First-principles data

r2SCAN+rVV10 predicts that t-Hf0.5Zr0.5O2 (P42/nmc) with 3.12% C on the anion sites and 3.12% compensating O vacancies (per O site) (stress-free, one quasi-random Hf16Zr16C2O60 cell) (remark: not checked against measurements) has a calculated bandgap energy (counting any defect levels) of 3.07 eV.
optB86b-vdW predicts that a 3-layer stack of α-In2Se3-type In2S3 (fourfold side up) in AcBbA BaCcB CbAaC stacking (sites lettered from the bottom, anions in capitals) (remark: not checked against measurements; rough, as the gap is nearly or fully closed; a negative gap means that bands overlap) has a calculated bandgap energy of -0.04 eV.